Compound	Symmetry	Theory	Result
LiVSiO4	Cmcm, #63	r2SCAN+U+rVV10	density 3.69 g cm⁻³; formation energy ΔEcp relative to the most competing phases 6 meV/atom
La2Mn3CuGe4	P-4m2, #115	DFT-r2SCAN	density 6.84 g cm⁻³; formation energy ΔEcp relative to the most competing phases 15 meV/atom; crystal binding energy relative to isolated atoms 4.32 eV per atom; total DOS at the Fermi energy 0.53 per eV per atom
Ti2SnO6	P-31m, #162	DFT-HSE06	calculated smallest direct band-gap energy Eg,dir 3.96 eV
stishovite (silicon dioxide)	P42/mnm, #136	DFT-r2SCAN	magnetic moment per atom 0.00 μB/atom
CrMn2B4	Immm	DFT-r2SCAN	calculated band gap 0.00 eV
Ti3Mn	Fm-3m, #225	DFT-r2SCAN	elastic shear modulus 52 GPa; elastic modulus (E) 131 GPa
Ta2MnFe3	P63/mmc, #194	DFT-r2SCAN	bulk elastic modulus 183 GPa
CoPd8	I4/mmm, #139	DFT-r2SCAN	bulk elastic modulus 182 GPa
LiFeSiO4	Pc, #7	r2SCAN+U	density 3.10 g cm⁻³; formation energy ΔEcp relative to the most competing phases 82 meV/atom
Ni2Rh7	P-31m, #162	PBEsol+DMFT at 600 K with a fixed double counting, paramagnetic	band gap of the paramagnetic state from DMFT 0.0 eV; DMFT mass enhancement 1.40; linear specific-heat coefficient γ (DMFT, per f.u.) 50.5 mJ/(mol K²); largest DMFT instantaneous local moment m_inst along the spin quantisation axis 1.31 μB; largest PM-state long-lived site magnetic moment along one axis calculated with DMFT 0.20 μB
WC-type chromium monocarbide	-	DFT-r2SCAN	bulk elastic modulus 362 GPa
Ca3C3Br2	Cmcm	DFT-HSE06	calculated smallest direct band-gap energy Eg,dir 2.05 eV